DFT results

crystal  symmetry  system  method  remark  formation energy from the elements [eV atom⁻¹]
KNaCu<sub>2</sub>S<sub>2</sub>  No. 44  -  PET-MAD-S 1.6+D3(BJ) (machine-learned potential)  -  -0.86
Nb<sub>2</sub>Ir<sub>2</sub>In  No. 127  -  HSE  doubtful: it includes the strain energy of another functional's geometry  -0.54
RaSr<sub>3</sub>S<sub>4</sub>  No. 65  -  GAM  -  -1.77
CaZnO<sub>2</sub>  No. 152  -  r2SCAN+D3(BJ)  -  -2.37
SrRh<sub>2</sub>Sn<sub>2</sub>  No. 139  -  PET-OMAD-S (machine-learned potential)  -  -0.61
BeAg2SnS4  I-42m, #121  -  r²SCAN  -  -0.53
Co2PtCu4  P1  -  r²SCAN  doubtful: it includes the strain energy of another functional's geometry  0.04
Ru<sub>2</sub>Ni<sub>3</sub>Al<sub>2</sub>Si<sub>3</sub>  No. 38  -  DFT-LDA  doubtful: it includes the strain energy of another functional's geometry  -0.61
Ti<sub>4</sub>MnAu<sub>3</sub>  No. 123  -  HSE  -  -0.24
PdNb<sub>2</sub>S<sub>3</sub>Se<sub>3</sub>  No. 8  sheet, 1 monolayer  rev-vdW-DF2  -  -0.77
ScSbTe  No. 139  -  GGA-PBEsol  -  -0.89
Ti<sub>4</sub>AuZn  No. 123  -  GGA-PBEsol  -  -0.27